DFT results

DFT (PBEsol) predicts that W substituting for Ta in Ta4CuTe4Se4 (I-4m2) (1 in 8) has a lattice parameter a of 7.556 angstrom, a lattice constant c of 10.71 angstrom, a mean distance between the dopant and its 3 nearest neighbours of 2.521 angstrom and a relative change in volume per atom of -0.834 %. r2SCAN meta-GGA predicts that Ge on the Ga site in tetragonal GaZn<sub>2</sub>Ir<sub>4</sub>Mg (P4/mmm) (1/4 substitution) has a lattice parameter a of 4.272 angstrom, a lattice constant c of 6.065 angstrom, a mean distance between the dopant and its 8 nearest neighbours of 2.570 angstrom and a relative change in volume per atom of -0.006 %. r2SCAN meta-GGA predicts that Mn substituting for Ni in Ni3N (P6322) (1 in 18) has a lattice parameter a of 4.584 angstrom, a lattice constant c of 4.261 angstrom, a mean distance between the dopant and its 2 nearest neighbours of 1.913 angstrom and a relative change in volume per atom of 1.111 %. r2SCAN meta-GGA predicts that rhombohedral Rh<sub>3</sub>S<sub>8</sub> (R-3) (remark: doubtful) has a lattice parameter a of 8.078 angstrom and a lattice constant c of 9.745 angstrom. r²SCAN+D3(BJ) gives P on the S site (site 1 of 4) in triclinic Mo<sub>4</sub>S<sub>4</sub>Se<sub>3</sub>Te (P1) (1/8 substitution) a lattice parameter a of 3.279 angstrom, a b-axis length of 5.675 angstrom, a lattice constant c of 13.07 angstrom, a mean distance between the dopant and its 3 nearest neighbours of 2.410 angstrom and a relative change in volume per atom of -1.687 %. r2SCAN meta-GGA gives ZrNb5N6 (R32) a lattice parameter a of 5.197 angstrom and a lattice constant c of 16.71 angstrom. HSE06 hybrid DFT gives Cs3Li2Br5 (Imm2) a lattice parameter a of 4.418 angstrom, a b-axis length of 25.45 angstrom and a lattice constant c of 6.225 angstrom. r2SCAN meta-GGA predicts that Cl on the O site (site 1 of 6) in monoclinic Nb<sub>2</sub>NaKO<sub>6</sub> (Pm) (1/24 substitution) has a lattice parameter a of 3.929 angstrom, a b-axis length of 4.216 angstrom, a lattice constant c of 7.884 angstrom, a mean distance between the dopant and its 2 nearest neighbours of 2.541 angstrom and a relative change in volume per atom of 2.566 %.